1. Al at the (10$\bar{1}$2)[1$\bar{2}$10] symmetric tilt grain boundary in hcp Ru, substituting for Ru, 2.92 solute atoms per nm²: r2SCAN closest Al-Ru approach 2.53 Å, net Bader charge of the Al solute atom 2.15 e, change in grain boundary normal expansion with respect to the clean boundary -0.04 Å
2. aluminum incorporated on the ruthenium sublattice at the Σ5 (210) symmetric tilt grain boundary about [001] in CsCl-type RuAl, 2.51 solute atoms per nm²: r2SCAN closest Al-Ru approach 2.45 Å, shortest Al-Al contact 2.58 Å, change in grain boundary normal expansion with respect to the clean boundary -0.02 Å